Computed values

Calculations on a (100) slab of indium gallium arsenide (InGaAs₂) in Pmn2₁ (4.2 Å film) with PBE yield a calculated band gap of 1.64 eV. In experiments on Ga0.5In0.5As (alloy), the band gap is 0.8 eV (polycrystal, 100 K, direct, n = 5e16 to 2.5e18 cm-3, photoconductivity).
With r2SCAN, we obtain for Ti3Co in Pm-3m a density of states within about 0.4 eV of the Fermi level of 1.479 states/eV per atom.
With PW91, we obtain for a neutral B interstitial in K3B2Ta2NbO12 in Amm2 (40-atom cell, from the pure elements) (remark: doubtful: it includes the strain energy of another functional's geometry) a formation energy of 3.01 eV.
Calculations on the (112̄0) Zn₃Cd₂S₃Se₂ surface in R3m (4.0 Å film) with PBEsol yield an ionization energy of 6.01 eV.